At the r2SCAN+rVV10 level, a surface Rh atom (bonded to 9 Rh, and to N and Si of the adsorbate; 0.1 Å above the adsorbate-free surface's top heavy atom) beside reacted SiMe3(NHSiMe3) (split into C4H13NSi2 (on Rh) and 2 × CH3 (on Rh)) on clean Rh(111) (coverage 1.01 per nm²) (remark: other products may be lower) shows a shortest Rh-Rh bond distance of 2.64 angstrom, a longest Rh–Rh bond length of 2.81 angstrom, a length of the Rh-N bond to the adsorbed species of 2.22 angstrom and a length of the Rh-Si bond to the adsorbed species of 2.63 angstrom.